DFT results

crystal	symmetry	theory	calculated band gap [eV]
Zn2ScAsO6	C2/c	hybrid DFT (HSE06)	4.19
hexagonal intermetallic MgZr5Al3	No. 193	DFT (r2SCAN)	0.00